Relaxed structures from a DFT study of the reaction SiHCl3* → SiCl3* + H* on Si-terminated Mo3Si(110) precovered with 7.4 Br per nm²

They can include metastable forms and reference structures, such as a clean host or a free molecule. Learned potentials proposed many of the starting structures, and made any amorphous part.

A slab (Br10Mo48Si24), relaxed in rev-vdW-DF2 with the first 32 atoms held:
82
Lattice="11.9807 0 0 -3.9936 11.2955 0 0 0 25" pbc="T T F"
Si 5.99 0 6
Si 9.984 1.412 6
Si 1.997 2.824 6
Si 5.99 4.236 6
Si -1.997 5.648 6
Si 1.997 7.06 6
Si 5.99 8.472 6
Si -1.997 9.884 6
Mo 0.499 0.706 6.865
Mo 3.494 0.706 6.865
Mo -0.499 3.53 6.865
Mo 8.486 3.53 6.865
Mo 4.493 6.354 6.865
Mo 7.488 6.354 6.865
Mo 0.499 9.178 6.865
Mo 3.494 9.178 6.865
Mo 7.987 0.706 7.729
Mo 5.99 2.118 7.729
Mo 3.994 3.53 7.729
Mo 1.997 4.942 7.729
Mo 0 6.354 7.729
Mo -1.997 7.766 7.729
Mo 7.987 9.178 7.729
Mo 5.99 10.589 7.729
Mo 1.498 2.118 8.594
Mo 10.483 2.118 8.594
Mo 6.489 4.942 8.594
Mo 9.485 4.942 8.594
Mo 2.496 7.766 8.594
Mo 5.491 7.766 8.594
Mo -1.498 10.589 8.594
Mo 1.498 10.589 8.594
Si 4.007 1.413 9.407
Si 7.985 2.801 9.432
Si 4.006 5.652 9.435
Si 7.984 7.073 9.407
Si 0 8.485 9.435
Si 3.994 9.885 9.434
Si 7.966 11.286 9.432
Si 0.002 4.238 9.455
Mo 5.442 3.445 10.335
Mo 2.541 3.604 10.293
Mo 1.464 6.307 10.335
Mo -1.443 6.421 10.293
Mo -2.56 9.102 10.335
Mo 9.424 0.62 10.374
Mo 6.539 0.794 10.379
Mo 6.555 9.254 10.378
Mo 1.999 0.704 11.084
Mo 7.984 4.943 11.084
Mo 5.989 6.38 11.091
Mo 0.025 10.597 11.091
Mo 0.003 2.113 11.155
Mo 9.978 3.531 11.155
Mo 3.995 7.785 11.151
Mo 2.015 9.186 11.15
Mo 4.347 1.925 12.035
Mo 3.501 5.09 12.037
Mo 8.353 7.564 12.036
Mo -0.362 7.821 12.037
Mo 7.574 2.384 12.147
Mo 0.477 4.911 12.093
Mo 7.709 10.759 12.148
Mo 4.388 10.441 12.153
Si 9.97 1.391 12.686
Si 1.985 2.902 12.694
Si 5.982 4.3 12.667
Si -1.919 5.663 12.695
Si -1.934 9.897 12.666
Si 5.993 8.412 12.814
Si 1.938 11.276 12.814
Si 1.979 7.035 12.89
Br 9.055 0.101 14.53
Br 3.159 1.887 14.51
Br 4.645 4.968 14.477
Br 8.713 6.431 14.51
Br -0.86 8.86 14.477
Br 7.5 2.93 14.675
Br -3.734 10.875 14.676
Br 5.798 8.158 15.083
Br 1.763 11.008 15.083
Br 2.155 7.284 15.164
